LiF (Fm-3m), under [110] uniaxial tensile stress / r2SCAN meta-GGA / minimum acoustic wave modulus ρv_min² (10% strain in tension) 16.5 GPa / minimum acoustic wave modulus ρv_min² (12.5% strain in tension) 10.0 GPa
quartz (SiO2) (P3_221), (Al_Si + Na_i) complex, charge 0, atom: Al with 4 O at 1.70 to 1.77 Å, part of the defect / r2SCAN meta-GGA / ground-state partial charge on aluminum from Bader analysis 2.51 e
4H-SiC, (Sc_Si + C_i) complex, quasi-cubic Si site, spin moment 0 μB in charge state -1 and 1 μB in charge state -2 / r2SCAN meta-GGA (remark: such values missed their lab check) / E_rel (q = -1, from the q = -2 geometry) 0.43 eV / Huang–Rhys S of the final charge state -1 after a vertical transition at the geometry of charge state -2 7.5 / energy of the effective phonon mode at charge -1, 1D configuration coordinate for the -1/-2 transition 51 meV / E_rel (q = -2, from the q = -1 geometry) 0.40 eV / Huang–Rhys S of the final charge state -2 after a vertical transition at the geometry of charge state -1 7.3 / energy of the effective phonon mode at charge -2, 1D configuration coordinate for the -1/-2 transition 47 meV
InGaZnO4 quenched into the amorphous state at 3 K ps⁻¹, Ga atom (bonded to 4 O; 2.72 Å from the defect) at an O vacancy (charge +2; the missing O was bonded to 3 Ga; nearest metals Ga at 1.6 Å, Ga at 2.1 Å, Ga at 2.7 Å, Ga at 2.7 Å and In at 3.2 Å) / r2SCAN meta-GGA (remark: such values missed their lab check; a learned potential made the glass; includes a lasting rearrangement of the glass) / C_Q(⁷¹Ga) -10.4 MHz / ηQ 0.65
monoclinic Ga2O3, (Fe_Ga + Li_Ga) complex, charge 0, spin 5/2, on the Ga site with 4 O at a mean 1.84 Å and the Ga site with 6 O at a mean 2.00 Å, about C1 symmetry, nucleus: O with 1 Fe at 1.73 Å, 1 Ga at 1.87 Å and 1 Li at 1.96 Å, 1.73 Å from the atom with the most spin / DD-PBE0 on HSE06 geometries / ¹⁷O isotropic hyperfine coupling constant -5.85 MHz / uniaxial hyperfine constant b of the oxygen-17 nucleus (A∥ = a + 2b) 6.54 MHz / eQV_zz/h at the ¹⁷O nucleus -6.96 MHz / Voronoi atomic spin population ρ 0.113 electrons
gaseous Mg(iPr-amd)2, name: bis(N,N'-diisopropylacetamidinato)magnesium / binary-encounter-Bethe (BEB) theory on G0W0 levels//ωB97X-D3(BJ) (remark: not checked against measurements) / electron-impact ionization rate constant (Maxwellian EEDF, Te = 2 eV) 2e-15 m³/s / electron-impact ionization rate constant (Maxwellian EEDF, Te = 3 eV) 1.4e-14 m³/s / electron-impact ionization rate constant (Maxwellian EEDF, Te = 5 eV) 8.3e-14 m³/s / electron-impact ionization rate constant (Maxwellian EEDF, Te = 10 eV) 4.2e-13 m³/s
pristine (111) facet of Ir, ordered monolayer of the sulfonic acid C6H6O3S (R-SO3H → RSO3* + ½ H2, R = phenyl), 2-molecule cell, 5.24 molecules/nm² / optB88-vdW on rev-vdW-DF2 geometries (remark: not checked against measurements; noisy by about 0.05 eV) / work function of the bare surface 5.77 eV
HfZrO4 (Pc), (Si_Hf + O_i) complex, polar orthorhombic phase, Hf and Zr in alternate (001) planes, charge +1, spin 1/2, about C1 symmetry, nucleus: Si with 6 O at 1.73 to 1.88 Å, part of the defect, 1.83 Å from the atom with the most spin / PBEsol on HSE06 geometries (remark: this charge is never the stable one) / Voronoi atomic spin population ρ -0.004 electrons
α-Al2O3 (R-3c), F on O's site next to Mg on Al's site, charge +1, spin 1/2, about C1 symmetry, nucleus: F with 2 Al at 1.88 to 2.06 Å and 1 Mg at 1.93 Å, part of the defect, 4.11 Å from the atom with the most spin / DD-PBE0 on HSE06 geometries (remark: HSE06, which gave the structure, may spread the hole too far) / isotropic ¹⁹F hyperfine coupling constant -0.36 MHz / anisotropic ¹⁹F hyperfine constant b (A∥ = a + 2b) 0.92 MHz / Voronoi atomic spin population ρ 0.000 electrons
an extra Co atom in amorphous SnO2, charge +2, mean over cells' lowest sites / r2SCAN meta-GGA (remark: this method missed its lab check; a learned potential made the glass) / d_min(Co–X), X = any neighbouring atom 1.93 Å
Cu (Fm-3m), random distribution of Co on the Cu sublattice, c = 2.9/100 per lattice site, FM starting guess / DFT (PBEsol) (remark: a cell was relaxed with other moments than it ended with) / electronic density of states at the Fermi energy, N(EF) 0.35 states/(eV atom)
ferroelectric Pca2_1 Hf0.5Zr0.5O2(001) film sandwiched between Mo(110) electrodes under short-circuit conditions, 8 cation layers thick, ordered cation sublattice, bcc Mo matched to the film's in-plane cell, single-domain model with abrupt interfaces, polarization taken relative to cubic fluorite, polarization pointing upward, one added O between cation layers 2 and 3 from the bottom, 1 O per 79 Å², neutral supercell, layer indices from the interface at the tail of P / r2SCAN+rVV10 (remark: not checked against measurements) / layer-resolved defect-induced band shift vs. EF (cation layer 7) -0.02 eV / layer-resolved defect-induced band shift vs. EF (cation layer 8) 0.00 eV
β-Si3N4(0001) with 6.0 NH2 and 6.0 NH per nm², gain peak (mostly the C-C stretch of CH bonded to two C and Ru) in the infrared difference spectrum (after less before, reacting groups only, field normal to the surface, 20 cm-1 line width) of the step N-H* + RuCp2 → N-Ru(C5H5)* + CpH, 1.5 nm² cell / r2SCAN+rVV10 (remark: not checked against measurements; the product may have lower forms) / IR intensity increase ΔI per cell, as one line of the same peak height 9.6 km/mol
initially bare GaN(10-10), after replacing 2 N by 3 O at 2.0 places per nm², reaction 2 N(surface) + 3 H2O(g) → 3 O(surface) + 2 NH3(g), 0.99 nm² slab cell / HSE06//r2SCAN+rVV10 (remark: not checked against measurements) / mean differential reaction energy over the range from zero to this coverage -2.91 eV / avg. reaction energy, initial coverage 1.0 nm⁻², final coverage as stated -3.03 eV
amorphous oxide with a metal composition of In:Ga:Zn = 1:2:1, Zn atom (bonded to 4 O; 3.85 Å from the defect) at interstitial H (charge -1; as H on metal; nearest metals Ga at 1.5 Å, Ga at 2.6 Å, Ga at 2.8 Å, Ga at 3.4 Å and Zn at 3.4 Å) / HSE06 on r2SCAN geometries (remark: such values missed their lab check; a learned potential made the glass; usually not the lowest form at this charge; includes a lasting rearrangement of the glass) / ⁶⁷Zn quadrupole coupling constant (C_Q) 35.5 MHz
amorphous In-Ga oxide (In:Ga = 3:1), In atom (bonded to 5 O and 1 H; to 6 O without the defect; 2.18 Å from the defect) at an O vacancy holding one H (charge +1; as H on metal; the missing O was bonded to 3 In and 1 Ga; nearest metals Ga at 2.0 Å, In at 2.1 Å, In at 2.2 Å, In at 2.4 Å and In at 3.6 Å) / r2SCAN meta-GGA (remark: such values missed their lab check, which had only other elements; a learned potential made the glass) / ¹¹⁵In quadrupole coupling C_Q (eQV_zz/h) 221 MHz / ηQ 0.29
bixbyite In2O3, (Mo_In + O_i) complex, charge 0, C1 symmetry, local vibrational mode: the 3rd highest of 6, mostly of atoms other than the defect's O / r2SCAN meta-GGA / squared amplitude of the normalized mass-weighted eigenvector on one O atom at a distance of 2.31 Å from the defect O 0.42 / squared amplitude of the normalized mass-weighted eigenvector on one O atom at a distance of 2.49 Å from the defect O 0.23 / KE(defect O)/KE(mode) 0.09 / squared amplitude of the normalized mass-weighted eigenvector on one O atom at a distance of 2.39 Å from the defect O 0.08 / fractional contribution to the mode kinetic energy from an O atom in the neighbourhood of the defect 0.02
initially bare W(110) after adding 14.2 F per nm², one impact of a neutral 25 eV Ar atom, incident along the normal, on a line that passes 1.68 Å from F 1.6 Å above the top and 1.37 Å from F 1.3 Å above the top, slab at 0 K, at the moment of the greatest force on the projectile / r2SCAN meta-GGA (remark: not checked against measurements; one trajectory, not a mean) / potential energy relative to the slab at rest and the projectile at infinity 14.95 eV
zinc-blende GaAs (F-43m), B on Ga's site next to a vacancy of Ga, charge 0, spin 3/2, about Cs symmetry, nucleus: Ga with 4 As at 2.44 to 2.49 Å, 2.49 Å from the atom with the most spin, mean of 2 alike / r2SCAN on HSE06 geometries (remark: the ground state is unsure; the isotropic part lacks core polarization; in a test radical the isotropic part was over 25% off the all-electron value) / ⁶⁹Ga isotropic hyperfine coupling -14.2 MHz / anisotropic part (A∥ − a_iso)/2 of the ⁶⁹Ga hyperfine interaction 1.52 MHz
cubic BAs (F-43m), Fe on B's site, neutral, 1 unpaired electron / HSE06 (partly with r2SCAN force constants) + T-matrix (remark: not checked against measurements; leaves out scattering by the defect's spin or reorientation; rough, as its spin state depends on the k-points) / lowest phonon resonance frequency (sharp or broad resonance) in the scattering phase shifts 1.6 THz
tetragonal P4mm KNbO3(001) slab between two TiN(001) contacts held at the same potential, 16 cation planes thick, ending in NbO2 below and KO above, rock-salt TiN strained to fit the film, started as one domain, polarized toward the top interface, polarity named as it started, planes counted from the interface that the polarization points away from / r2SCAN+rVV10 (remark: not checked against measurements; the electrode is strained by up to 6.0%; the film split into two opposed domains, so its polarization and field are only means) / local density of states at the Fermi energy in cation plane 1 0.45 per eV per cation / local density of states at the Fermi energy in cation plane 2 0.0050 per eV per cation / local density of states at the Fermi energy in cation plane 3 0.39 per eV per cation / local density of states at the Fermi energy in cation plane 4 0.0056 per eV per cation / local density of states at the Fermi energy in cation plane 5 0.48 per eV per cation / local density of states at the Fermi energy in cation plane 6 0.0081 per eV per cation
zinc-blende InP (F-43m), W on In's site, in its lowest form at each charge / HSE06 hybrid DFT / variation in defect formation energy with Fermi level at the top of the valence band, charge state +1, isotropic volume change of -1.5% -48 meV / variation in defect formation energy with Fermi level at the top of the valence band, charge state +1, isotropic volume change of +1.5% 47 meV / change in defect formation energy at -2% biaxial strain in the (001) plane for charge state +1, with the Fermi level at the VBM 8 meV / change in defect formation energy at +2% biaxial strain in the (001) plane for charge state +1, with the Fermi level at the VBM 181 meV / change in defect formation energy at -1% strain under uniaxial stress along [110], charge state +1, Fermi level at the VBM 36 meV / change in defect formation energy at +1% strain under uniaxial stress along [110], charge state +1, Fermi level at the VBM 46 meV
gas-phase dissociative electron attachment e⁻ + MnCp(CO)(N2) → MnCp(CO)⁻ + N2 / r2SCAN-D4//ωB97X-D3(BJ) (remark: not checked against measurements; a ground state's spin is unsure) / thermochemical onset at 0 K -0.08 eV
Ti5Si3 (P63/mcm), Mn5Si3-type structure, in tension along [2-1-10], other stresses relaxed / RPBE (remark: not checked against measurements) / engineering strain at the peak of the tensile stress–strain curve 20 %
gallium zinc oxide (amorphous, 1 Ga per 1 Zn), Ga atom (bonded to 4 O at 1.81 to 1.88 Å) (the lower in coupling of 2 such), undefected host, quenched structure no. 5 / HSE06 on r2SCAN geometries (remark: such values missed their lab check; a learned potential made the glass) / C_Q(⁷¹Ga) -9.6 MHz
•N≡Ga3 dangling bond with an added F, near the interface of SiO2 on polar-face GaN, d = 1.0 Å into GaN, interface 2: N-polar GaN(000-1)/SiO2 / r2SCAN meta-GGA (remark: one site in one model; a lower structure may be missing; the passivant doesn't stay bonded at the defect; the defect moves or rebonds away from this site; the same calculation in HSE06 missed its lab check) / thermodynamic charge-state transition energy (0/-1) from the valence band top of GaN 1.11 eV / thermodynamic charge-state transition energy (-1/-2) from the valence band top of GaN 1.72 eV
amorphous Ga-Zn oxide (Ga:Zn = 2:1), Ga atom (bonded to 5 O; 3.62 Å from the defect) at an O vacancy with one H 2.2 Å away (charge -1; as H on metal; the missing O was bonded to 2 Ga and 1 Zn; the metals nearest to the vacant site are Ga at 1.2 Å, Zn at 1.9 Å, Ga at 2.4 Å, Ga at 2.7 Å and Zn at 3.1 Å) / HSE06 on r2SCAN geometries (remark: such values missed their lab check; a learned potential made the glass; metals trap two of the electrons) / C_Q(⁷¹Ga) 12.4 MHz
wurtzite GaN alloyed with Mg and Ge at 8.33% and 8.33% of the cation sites, respectively, σ = 0, Ga40Mg4Ge4N48 SQS (one configuration), homogeneous P reversal, wurtzite → h-BN-like → inverted wurtzite / HSE06 on r2SCAN+rVV10 geometries (remark: not checked against measurements) / ferroelectric switching energy barrier 437.8 meV per formula unit
α-PdCl2(110), reaction Pd* + 2 Cl* + HI(g) → Pd vacancy + PdClI(g) + HCl(g) at a top Pd atom (originally bonded to 4 Cl), 1.55 nm² cell / HSE06-D3(BJ)//r2SCAN+rVV10 (remark: r2SCAN+rVV10 missed its lab check on which materials etch; another spin state is close in energy) / overall reaction energy per removed atom 5.05 eV
bare TiN(100), band of the Hf-Cl stretch of Cl bonded to Hf and Ti (2 modes per cell) at the reacting site after the step HfCl4 → HfCl3* + Cl*, 1.2 nm² per periodic cell / rev-vdW-DF2 (remark: such values missed their lab check in r2SCAN+rVV10; the product may have lower forms; less sure, as it couples to atoms that were held) / intensity-weighted ⟨ν̃_harm⟩ 335 cm⁻¹
wurtzite AlN (P63mc), Be on Al's site next to Ge on Al's site, charge -1, spin 1/2, about Cs symmetry, nucleus: N with 3 Al at 1.86 to 1.89 Å and 1 Ge at 2.00 Å, 2.0 Å from the atom with the most spin, mean of 2 alike / DD-PBE0 on HSE06 geometries (remark: this charge is never the stable one) / isotropic hyperfine parameter A_iso of ¹⁴N 79.5 MHz / ¹⁴N anisotropic hyperfine constant b (A∥ = a + 2b) 6.08 MHz / ¹⁴N nuclear quadrupole coupling constant 1.40 MHz / Voronoi atomic spin population ρ 0.144 electrons
amorphous oxide with a metal composition of In:Ga:Zn = 2:1:3, O atom (neighbours Zn at 2.01 Å (which has 4 O), In at 2.19 Å (6 O), In at 2.21 Å (6 O), In at 2.23 Å (6 O)), melt-quench model no. 1, without defects, 1 eV smearing, energy calibration from the experimental ZnO peak position / LAK with a full core hole on r2SCAN geometries (remark: such values missed their lab check; a learned potential made the glass) / rising-edge energy at 0.25 Mb in the O K-edge absorption spectrum 531.81 eV / center of gravity of the O K-edge absorption from 528 to 548 eV 538.08 eV / O K-edge XAS peak position (1st of 3 peaks) 533.2 eV / absorption peak position E_peak at the O K edge (peak 2 of 3) 535.5 eV / O K-edge XANES peak position (peak 3 of 3) 538.8 eV